## an O vacancy holding two H in amorphous In-Ga-Zn oxide (In:Ga:Zn = 4:1:1), Fermi level at the conduction band minimum, against ½O2 and ½H2
r2SCAN results
remark: a learned potential made the glass; not checked against measurements
standard deviation of the formation energy over sites, charge state +2: 0.29 eV
standard deviation of the formation energy over sites, charge state 0: 0.41 eV

## polar orthorhombic (Pca21) ZrO2 with Ga on 6.25% of the cation sites and compensating vacancies on 1.56% of the O sites, (001) film at -3% biaxial strain, one quasi-random Zr30Ga2O63 cell
PBEsol results
remark: not checked against measurements
lattice constant a: 5.090 Å
unit-cell edge b: 4.890 Å
lattice parameter c: 5.170 Å

## cubic scandium trialuminide (Al3Sc) in Pm-3m, No. 221, Vac_Sc
r2SCAN + transition-state theory with r2SCAN vibrations results
remark: this method missed its lab check on diffusion in compounds; a lower path may exist
log10(D_defect / cm² s⁻¹) at 300 °C: -32.9

## gas-phase ion-pair formation e⁻ + (CH2SiCl2)2 → C2H4Cl3Si2⁺ (SMILES Cl[Si]1C[Si](Cl)(Cl)C1) (rearranged) + Cl⁻ + e⁻, parent molecule: 1,1,3,3-tetrachloro-1,3-disilacyclobutane
CCSD(T)//ωB97X-D3(BJ) results
remark: not checked against measurements
thermochemical reaction threshold ΔE(0 K): 8.43 eV

## OH⁻-induced Si–H bond rupture in SiH2(SiH3)-H (a molecular model of silicon) in aqueous media, 3 extra explicit H2O, [etchant] = 1 M, associative pathway
ωB97M-V/SMD//B3LYP-D4 results
remark: this method missed its lab check
ΔG_RC relative to isolated reactants (T = 25 °C): 28.8 kJ mol⁻¹
Gibbs free energy of the first transition state (Si-O bond formation) relative to the separated reactants at 25 °C: 49.5 kJ mol⁻¹
ΔG for forming the first intermediate, an adduct, from the separate reactants at 25 °C: 37.5 kJ mol⁻¹
relative free energy of TS2 at 25 °C (Si-H cleavage, separated reactants taken as zero): 64.9 kJ mol⁻¹
relative Gibbs energy ΔG of INT2 (bond cleaved, incoming group bound to the central atom, 25 °C, separated reactants as zero): 52.3 kJ mol⁻¹
product-complex free energy at 25 °C, referenced to the free reactants: -59.8 kJ mol⁻¹

## amorphous Ga2O3, Ga atom (bonded to 4 O at 1.82 to 1.90 Å) (the higher in coupling of 2 such), undefected host, quenched structure no. 1
r2SCAN results
remark: such values missed their lab check; a learned potential made the glass
⁷¹Ga C_Q: 16.9 MHz
quadrupole asymmetry parameter η: 0.80

## (-111) facet of monoclinic HfO2 hydroxylated to 2.3 terminal and 2.3 bridging OH sites per nm², band of the umbrella of CH3 bonded to N (2 modes per cell) at the reacting site after the step O-H* + SiMe2(NMe2)2 → O-SiMe2(NMe2)* + HNMe2, lateral cell size 1.3 nm²
r2SCAN+rVV10 results
remark: such values missed their lab check in r2SCAN+rVV10; the product may have lower forms
harmonic frequency ω of the band's lowest-frequency mode: 1424 cm⁻¹
max. harmonic freq. in the band: 1453 cm⁻¹

## amorphous oxide with a metal composition of In:Ga:Zn = 1:3:6, Zn atom (bonded to 3 O and 1 H; to 4 O without the defect; 1.69 Å from the defect) at interstitial H (charge -1; as H on metal; nearest metals Zn at 1.6 Å, Zn at 1.7 Å, Zn at 2.7 Å, Zn at 3.0 Å and Zn at 3.0 Å)
HSE06 on r2SCAN geometries results
remark: such values missed their lab check; a learned potential made the glass; usually not the lowest form at this charge; the sign means little, as η is near 1
⁶⁷Zn quadrupole coupling C_Q (eQV_zz/h): 23.1 MHz